GGA-PBE predicts that InSn (P4/mmm, no. 123) (SL with (m, n) = (3, 3)) has a resistivity times mean free path, ρλ (along c) of 10.16 10⁻¹⁶ Ω m².
GGA-PBEsol gives gamma titanium aluminide (SL with (m, n) = (1, 1)) a resistivity times mean free path, ρλ (along c) of 10.15 10⁻¹⁶ Ω m².
GGA-PBEsol gives ZrTi (P-6m2) (1 + 1 superlattice) a resistivity times mean free path, ρλ (along c) of 14.31 10⁻¹⁶ Ω m².
GGA-PBE gives Os (P63/mmc) a resistivity times mean free path, ρλ (along c) of 4.313 10⁻¹⁶ Ω m².
PW91 gives AgAu (P4/mmm, no. 123) (SL with (m, n) = (1, 1)) a resistivity times mean free path, ρλ (along c) of 10.36 10⁻¹⁶ Ω m².
GGA-PBEsol predicts that VCr (P4/mmm, no. 123) (SL with (m, n) = (3, 3)) has a resistivity times mean free path, ρλ (along c) of 8.330 10⁻¹⁶ Ω m².
GGA-PBE gives face-centered tetragonal indium a resistivity times mean free path, ρλ (along c) of 7.906 10⁻¹⁶ Ω m².
r²SCAN gives RuIr (P4/mmm, no. 123) (SL with (m, n) = (1, 1)) a resistivity times mean free path, ρλ (along c) of 4.071 10⁻¹⁶ Ω m².